First-principles data

With DD-PBE0 on HSE06 geometries, we obtain for interstitial Fe in diamond cubic Si (Fd-3m) (charge 0, spin 1, about Td symmetry, nucleus: Si with 4 Si at 2.34 to 2.36 Å, 4.74 Å from the atom with the most spin, mean of 4 alike) a net spin on the atom (in its Voronoi cell) of 0.001 electrons.